First-principles data

* amorphous InGaZnO4 of low density (4.75 g/cm³), O atom (bonded to 1 In, 1 Ga and 1 Zn; 3.00 Å from the defect) at an O vacancy holding two H (charge +2; as one H on metal and a hydroxyl; the missing O was bonded to 2 In and 1 Zn; nearest metals In at 2.0 Å, Zn at 2.5 Å, Zn at 2.8 Å, Zn at 3.7 Å and Ga at 4.0 Å): r2SCAN meta-GGA (remark: such values missed their lab check; a learned potential made the glass; includes a lasting rearrangement of the glass) quadrupole coupling C_Q of ¹⁷O 5.41 MHz, field-gradient asymmetry η 0.21